First-principles data

Compound & Space group & Functional & Mean electron mass [m_e] \\
\hline
huntite-type yttrium gallium borate & R32 & r²SCAN & 0.61 \\